{"compound": "non-crystalline SiO2 carrying 4.1 fluorine atoms per nm² of surface", "system": "C atom (in C3H6O; bonded to 3 H and C; C-C 1.52 Å) of reacted acetone (inserted into a surface Si-O bond), adsorbate coverage of 0.69 per nm²", "method": "HSE06 ΔSCF on r2SCAN+rVV10 geometries", "remark": "not checked against measurements; one small patch, and a learned potential made the glass; the surface is metastable, as it has a lower form; other products may be lower", "core-level C 1s binding-energy shift (relative to C bonded to 3 H and C in gaseous acetone) [eV]": -0.27}